Computed values

## Rh2Mo (space group No. 62), (001) surface, 8.2-Å-thick slab
r2SCAN+SOC results
remark: doubtful: it includes the strain energy of another functional's geometry
surface energy per unit area: 2.96 J/m²

## Bi2ZnCaBa (space group No. 36), (100) surface, 9.5-Å-thick slab
vdW-DF3-opt1 results
remark: doubtful: it includes the strain energy of another functional's geometry
surface energy per unit area: 0.70 J/m²

## AgAu2RhSc4 (space group No. 166), (11-20) surface, 9.4-Å-thick slab
SevenNet-0 (machine-learned potential) results
surface energy per unit area: 0.81 J/m²

## MnP-type iridium monosilicide (space group No. 62), (010) surface, 6.5-Å-thick slab
r2SCAN+SOC results
remark: doubtful: it includes the strain energy of another functional's geometry
surface energy per unit area: 2.00 J/m²

## YbVO3 (space group Pnma), (001) surface, 10.3 Å film
PBEsol results
surface energy per unit area: 1.44 J/m²

## Cu4Ni2Ca (space group No. 139), (101) surface, 11.3-Å-thick slab
MACE-MPA-0 (machine-learned potential) results
surface energy per unit area: 1.40 J/m²

## Cu7Ag3 (space group No. 47), (110) surface, 4.0-Å-thick slab
HSE06 results
remark: doubtful: it includes the strain energy of another functional's geometry
surface energy per unit area: 1.10 J/m²

## IrCr (space group No. 123), (101) surface, 8.6-Å-thick slab
SevenNet-0 (machine-learned potential) results
surface energy per unit area: 1.81 J/m²

## V3Cr (space group Immm), (010) surface, 6.2 Å film
r²SCAN results
surface energy per unit area: 2.93 J/m²

## CoLaSr (space group No. 63), (100) surface, 5.9-Å-thick slab
r²SCAN results
remark: doubtful: a label or description may not fit the structure that was computed
surface energy per unit area: 0.51 J/m²

## Ni7Co2 (space group No. 162), (11-20) surface, 4.2-Å-thick slab
EAM (force field) results
surface energy per unit area: 2.07 J/m²

## BaBF5 (space group No. 31), (100) surface, 5.0-Å-thick slab
HSE06 results
surface energy per unit area: 0.20 J/m²

## In3NiRh2Mg3 (space group No. 189), (10-10) surface, 13.1-Å-thick slab
PBEsol results
surface energy per unit area: 1.38 J/m²

## CoFe3Mn (space group No. 8), (010) surface, 5.9-Å-thick slab
HSE06 results
remark: doubtful: it includes the strain energy of another functional's geometry
surface energy per unit area: 2.12 J/m²

## CsCo2P2 (space group I4/mmm), (100) surface, 3.6 Å film
HSE06 results
remark: doubtful: it includes the strain energy of another functional's geometry
surface energy per unit area: 1.07 J/m²

## SnInCu2 (space group No. 59), (001) surface, 14.3-Å-thick slab
PBEsol results
surface energy per unit area: 0.97 J/m²

## ZnCd4SeTe4 (space group No. 160), (11-20) surface, 6.7-Å-thick slab
SevenNet-0 (machine-learned potential) results
surface energy per unit area: 0.19 J/m²

## PdCoLaSb2 (space group No. 129), (110) surface, 9.0-Å-thick slab
r2SCAN+rVV10 results
surface energy per unit area: 1.20 J/m²

## ordered Ga0.2Al0.8N (space group No. 71), (001) surface, 7.2-Å-thick slab
HSE06 results
surface energy per unit area: 3.52 J/m²

## AlLaGe2 (space group No. 63), (001) surface, 11.8-Å-thick slab
r²SCAN results
surface energy per unit area: 0.55 J/m²

## Sc6MnAs2 (space group P-62m), (10-10) surface, 18.7 Å film
r2SCAN+rVV10 results
surface energy per unit area: 1.28 J/m²

## ZrSc2N3 (space group No. 164), (10-10) surface, 5.5-Å-thick slab
HSE06 results
remark: doubtful: it includes the strain energy of another functional's geometry
surface energy per unit area: 2.80 J/m²

## dittmarite-type KH2NiPO5, (100) surface, 8.3-Å-thick slab
PBEsol results
surface energy per unit area: 0.48 J/m²

## SnIn2 (space group No. 12), (100) surface, 10.0-Å-thick slab
LDA results
remark: doubtful: it includes the strain energy of another functional's geometry
surface energy per unit area: 0.47 J/m²

## Au4Ag3 (space group Immm), (110) surface, 11.7 Å film
HSE06 results
remark: doubtful: it includes the strain energy of another functional's geometry
surface energy per unit area: 0.79 J/m²

## Ga5AuTi6 (space group No. 71), (001) surface, 11.8-Å-thick slab
r²SCAN results
surface energy per unit area: 1.63 J/m²

## Zr2Hf3C2N3 (space group No. 107), (110) surface, 4.6-Å-thick slab
r2SCAN+SOC results
remark: doubtful: it includes the strain energy of another functional's geometry
surface energy per unit area: 1.81 J/m²

## ordered Ag3In0.5Al0.5 (space group No. 148), (11-20) surface, 3.8-Å-thick slab
HSE06 results
remark: doubtful: it includes the strain energy of another functional's geometry
surface energy per unit area: 0.85 J/m²

## AlNiPtMg (space group No. 216), (110) surface, 17.0-Å-thick slab
r2SCAN+rVV10 results
surface energy per unit area: 1.59 J/m²

## Ga6RhSr2 (space group No. 164), (10-10) surface, 20.8-Å-thick slab
PBEsol results
surface energy per unit area: 0.65 J/m²

## AlIr2W (space group No. 123), (110) surface, 4.0-Å-thick slab
r2SCAN+SOC results
remark: doubtful: it includes the strain energy of another functional's geometry
surface energy per unit area: 2.94 J/m²

## AlNi2Mg (space group No. 225), (110) surface, 8.3-Å-thick slab
HSE06 results
remark: doubtful: it includes the strain energy of another functional's geometry
surface energy per unit area: 1.40 J/m²